Calculated properties

the aqueous cleavage of the Si-Br bond of Si(SiH3)3-Br (a cluster model of silicon after a halogen's etch) by acid hydrolysis with H3O⁺, 2 further explicit waters, etchant at 1 mol/L, associative path by ωB97M-V/C-PCM//B3LYP-D4 (remark: this method missed its lab check; the change with temperature is unreliable; rough, as its top isn't a saddle; probably too high, as the hydronium must stay beside the bond) => base-10 logarithm of the per-bond Eyring rate in s⁻¹ at 80 °C and an etchant concentration of 1 mol L⁻¹ -1.8, base-10 logarithm of the per-bond Eyring rate in s⁻¹ at 160 °C and an etchant concentration of 1 mol L⁻¹ -0.6